At the r2SCAN+rVV10 level, MnV₂Te₄ [#227] shows a states at Fermi level with spin-orbit coupling of 0.87 per eV per atom.
According to r2SCAN meta-GGA, Ba₅Sn₂ [#72] has a states at Fermi level with spin-orbit coupling of 0.18 per eV per atom.
According to r2SCAN+rVV10, Ho₂Te₅ [#63] has a states at Fermi level with spin-orbit coupling of 0.16 per eV per atom.
At the r2SCAN meta-GGA level, La2PtCu3Al4 [P-4m2] shows a states at Fermi level with spin-orbit coupling of 0.65 per eV per atom and a cohesive energy with spin-orbit coupling of 4.48 eV/atom.
According to r2SCAN meta-GGA, FeCoIr₂ [#139] has a states at Fermi level with spin-orbit coupling of 0.92 per eV per atom and a cohesive energy with spin-orbit coupling of 5.55 eV/atom.
According to r2SCAN meta-GGA, CuMnPtS₄ [#74] has a states at Fermi level with spin-orbit coupling of 0.08 per eV per atom and a cohesive energy with spin-orbit coupling of 4.05 eV/atom.
According to r2SCAN meta-GGA, SrIrPdGaSn [#129] has a states at Fermi level with spin-orbit coupling of 0.50 per eV per atom.
According to r2SCAN meta-GGA, Ti₂MnNiPt₂Al₂ [#115] has a states at Fermi level with spin-orbit coupling of 0.41 per eV per atom and a cohesive energy with spin-orbit coupling of 5.10 eV/atom.
At the r2SCAN+rVV10 level, AgIn₂Te₄ [#82] shows a states at Fermi level with spin-orbit coupling of 0.57 per eV per atom.
At the r2SCAN meta-GGA level, SrRh₂Sn₂ [#139] shows a states at Fermi level with spin-orbit coupling of 0.33 per eV per atom.
At the r2SCAN+rVV10 level, BaAuSb2 [Cmcm] shows a states at Fermi level with spin-orbit coupling of 0.34 per eV per atom.
At the r2SCAN meta-GGA level, YScAu [P-62m] shows a states at Fermi level with spin-orbit coupling of 0.57 per eV per atom.
According to r2SCAN meta-GGA, HfRhP [#11] has a states at Fermi level with spin-orbit coupling of 0.25 per eV per atom and a cohesive energy with spin-orbit coupling of 6.19 eV/atom.
At the r2SCAN+rVV10 level, Sr₂RhPt₃Bi₄ [#115] shows a states at Fermi level with spin-orbit coupling of 0.56 per eV per atom.
At the r2SCAN+rVV10 level, thulium tritelluride [#63] shows a states at Fermi level with spin-orbit coupling of 0.23 per eV per atom.
According to r2SCAN+rVV10, Rb₂KPa₃S₈ [#160] has a states at Fermi level with spin-orbit coupling of 0.29 per eV per atom.
According to r2SCAN meta-GGA, La2Au2In [P4/mbm] has a states at Fermi level with spin-orbit coupling of 0.65 per eV per atom.
At the r2SCAN meta-GGA level, Co3Ni3Ir [P63/m] shows a states at Fermi level with spin-orbit coupling of 0.89 per eV per atom and a cohesive energy with spin-orbit coupling of 4.85 eV/atom.
At the r2SCAN meta-GGA level, Pd₈SnBi₂ [#71] shows a states at Fermi level with spin-orbit coupling of 0.42 per eV per atom.
According to r2SCAN meta-GGA, Ni₂InSn [#59] has a states at Fermi level with spin-orbit coupling of 0.48 per eV per atom.
At the r2SCAN meta-GGA level, Sc₆Au₅In [#71] shows a states at Fermi level with spin-orbit coupling of 0.58 per eV per atom.
According to r2SCAN meta-GGA, Nb3W [Fm-3m] has a states at Fermi level with spin-orbit coupling of 1.07 per eV per atom and a cohesive energy with spin-orbit coupling of 6.68 eV/atom.
According to r2SCAN meta-GGA, HfPS [Immm] has a states at Fermi level with spin-orbit coupling of 0.14 per eV per atom and a cohesive energy with spin-orbit coupling of 5.54 eV/atom.
At the r2SCAN meta-GGA level, Sc₂Pd₅Sn [#55] shows a states at Fermi level with spin-orbit coupling of 0.60 per eV per atom.
According to r2SCAN+rVV10, Cs₂U₂TiS₆ [#12] has a states at Fermi level with spin-orbit coupling of 0.33 per eV per atom.
According to r2SCAN meta-GGA, Sc₂HfP₂ [#127] has a states at Fermi level with spin-orbit coupling of 0.49 per eV per atom and a cohesive energy with spin-orbit coupling of 5.46 eV/atom.
At the r2SCAN meta-GGA level, Hf5Co4 [C2/m] shows a states at Fermi level with spin-orbit coupling of 0.76 per eV per atom and a cohesive energy with spin-orbit coupling of 5.60 eV/atom.
At the r2SCAN meta-GGA level, MnIr₅ [#65] shows a states at Fermi level with spin-orbit coupling of 0.76 per eV per atom and a cohesive energy with spin-orbit coupling of 6.03 eV/atom.
At the r2SCAN meta-GGA level, MgIrAl2 [Cmcm] shows a states at Fermi level with spin-orbit coupling of 0.36 per eV per atom and a cohesive energy with spin-orbit coupling of 4.44 eV/atom.
According to r2SCAN meta-GGA, LaYIr₂Ga₂ [#164] has a states at Fermi level with spin-orbit coupling of 0.59 per eV per atom.
According to r2SCAN meta-GGA, Pt₆CuAl [#123] has a states at Fermi level with spin-orbit coupling of 0.98 per eV per atom and a cohesive energy with spin-orbit coupling of 5.19 eV/atom.
At the r2SCAN meta-GGA level, HfZr₃Nb₈ [#160] shows a states at Fermi level with spin-orbit coupling of 1.80 per eV per atom and a cohesive energy with spin-orbit coupling of 6.08 eV/atom.